Calculated properties

cubic perovskite cesium cadmium fluoride, under uniaxial strain of +3.6% in the [001] direction, other dimensions fixed | GLLB-SC (remark: doubtful) | hole mass (harmonic mean over directions): 0.781 m_e
trigonal Ga3AlIn2N6 (space group P31m, #157), -1.5% strain applied along the [1-100] axis | PBEsol | hole mass (harmonic mean over directions): 0.373 m_e | energy relative to the unstrained cell: 2.072 meV/atom | uniaxial stress, positive in tension: -3.575 GPa
trigonal Te (space group P3121), +1% biaxial strain in the (0001) plane | r2SCAN | hole mass (harmonic mean over directions): 0.368 m_e | energy relative to the unstrained cell: 0.343 meV/atom | mean in-plane stress, positive in tension: 0.148 GPa [measured: unstrained Te (P3121): hole mass = 0.19 m_e]
monoclinic HfGeSi4N8 (space group Pm, #6) | GFN1-xTB (tight binding) (remark: doubtful) | hole mass (harmonic mean over directions): 3.598 m_e
Hf3ZrO8 (space group P-4m2), +1.6% biaxial strain in the (100) plane, other dimensions held | PBEsol | hole mass (harmonic mean over directions): 1.190 m_e | energy relative to the unstrained cell: 6.782 meV/atom | mean in-plane stress, positive in tension: 6.243 GPa
SiO2 (space group Fddd), +1% biaxial strain in the (001) plane | r2SCAN | hole mass (harmonic mean over directions): 2.379 m_e
Bi2GaSbTe6, sheet | PBEsol | hole mass (harmonic mean over directions): 0.444 m_e
orthorhombic KLaZr2O6 (space group Pmm2, #25) | PBE (remark: doubtful) | hole mass (harmonic mean over directions): 1.905 m_e
rhombohedral MgCd2Zn2S5 (space group R3m, #160), at 6 GPa | PBE | hole mass (harmonic mean over directions): 0.490 m_e
monoclinic Ga2Al2SiO8 (space group Cm, #8), -0.75% biaxial strain parallel to (001) | PBEsol | hole mass (harmonic mean over directions): 3.630 m_e | energy relative to the unstrained cell: 1.399 meV/atom | mean in-plane stress, positive in tension: -2.624 GPa
trigonal Cd3Be3SSe5 (space group P3m1, #156), -1.5% biaxial strain parallel to (0001) | PBEsol+D3 | hole mass (harmonic mean over directions): 0.387 m_e
orthorhombic AgBiNb2O6 (space group Pmm2, #25) | PBE (remark: doubtful: the gap is so narrow that the bands may be inverted) | hole mass (harmonic mean over directions): 0.782 m_e
AlInGa2O6 (space group P-3m1) | LAK | hole mass (harmonic mean over directions): 2.071 m_e
tetragonal Sr2PbTiO6 (space group P4mm, #99), +0.5% strain applied along the [100] axis | PBEsol | hole mass (harmonic mean over directions): 1.422 m_e
cubic Cd4SnSiO8 (space group F-43m, #216) | PBEsol (remark: doubtful) | hole mass (harmonic mean over directions): 1.232 m_e
Cd5HgS6 (space group P3m1), +1.12% shear strain between [0001] and [11-20] | r2SCAN | hole mass (harmonic mean over directions): 0.373 m_e | energy relative to the unstrained cell: 0.142 meV/atom | shear stress: 0.159 GPa
tetragonal ScNbO4 (scandium niobate) (space group P-4m2, #115) | r2SCAN | hole mass (harmonic mean over directions): 1.253 m_e
alpha-silicon nitride, under uniaxial strain of +2.4% in the [0001] direction, other dimensions fixed | GFN1-xTB (tight binding) | hole mass (harmonic mean over directions): 3.362 m_e | energy relative to the unstrained cell: 6.929 meV/atom | uniaxial stress, positive in tension: 7.918 GPa
tetragonal Rb2ScAgCl6 (space group P4/mmm, #123), +2% strain applied along the [110] axis | PBEsol | hole mass (harmonic mean over directions): 0.812 m_e | energy relative to the unstrained cell: 0.953 meV/atom | uniaxial stress, positive in tension: 0.621 GPa
H4MgO2BrCl (space group Cm) | PBE (remark: doubtful) | hole mass (harmonic mean over directions): 1.578 m_e
trigonal ordered SnS1.5Se0.5 (space group P3m1, #156), +1% biaxial strain parallel to (0001) | PBE+D3(BJ) | hole mass (harmonic mean over directions): 0.610 m_e | energy relative to the unstrained cell: 1.932 meV/atom | mean in-plane stress, positive in tension: 1.339 GPa
t-zirconium dioxide, +1% strain applied along the [110] axis | GLLB-SC (remark: doubtful) | hole mass (harmonic mean over directions): 2.252 m_e
orthorhombic ordered AlP0.25Sb0.75 (space group Pmm2, #25), +2% biaxial strain parallel to (001) | revPBE+D3 (remark: doubtful) | hole mass (harmonic mean over directions): 0.216 m_e
monoclinic Sc5In2GaN8 (space group Cm, #8), -0.75% strain applied along the [100] axis | PBEsol | hole mass (harmonic mean over directions): 0.829 m_e | energy relative to the unstrained cell: 0.764 meV/atom | uniaxial stress, positive in tension: -2.671 GPa
HfSi3O8 (space group P2), +1.5% biaxial strain in the (001) plane, other dimensions held | PBE (remark: doubtful) | hole mass (harmonic mean over directions): 2.023 m_e | energy relative to the unstrained cell: 6.832 meV/atom
tetragonal CdMgZn2Se4 (space group P-42m, #111), +0.8% biaxial strain parallel to (110) | PBEsol | hole mass (harmonic mean over directions): 0.253 m_e
tetragonal Na2Mg2CS (space group P4mm, #99) | WC | hole mass (harmonic mean over directions): 0.927 m_e
monoclinic HfZrSn2Se8 (space group C2, #5), (010)-plane biaxial strain: -3%, cell clamped out of plane | r2SCAN (remark: doubtful) | hole mass (harmonic mean over directions): 0.625 m_e
trigonal Sc2GaN3 (space group P-3m1, #164) | PBEsol | hole mass (harmonic mean over directions): 0.643 m_e
monoclinic SnGe3HfSiN8 (space group Pm, #6) | PBE (remark: doubtful) | hole mass (harmonic mean over directions): 1.625 m_e
hexagonal AuScO2 (space group P63/mmc, #194), -1.5% biaxial strain parallel to (0001) | GLLB-SC | hole mass (harmonic mean over directions): 0.684 m_e
hexagonal NaTlO (space group P63mc, #186), (0001)-plane biaxial strain: +1%, cell clamped out of plane | WC | hole mass (harmonic mean over directions): 1.648 m_e